Computed values

| Formula | Symmetry | Theory | L* (CIELAB colour) | a* coordinate in CIELAB color space | b* (CIELAB color) | C* |
|---|---|---|---|---|---|---|
| AgAuRhY | Pmmm | r²SCAN | 80 | 0.00 | -1 | 1 |
| InSr₃Zn₂ | Cmmm | r²SCAN | 82 | 0.00 | -1 | 1 |